Computed values

Within r²SCAN, harmonic, Sc6Zr2N7 (No. 225) (element: Zr) is found to have a root-mean-square displacement of Zr along one axis at 298 K by r2SCAN of 0.052 Å.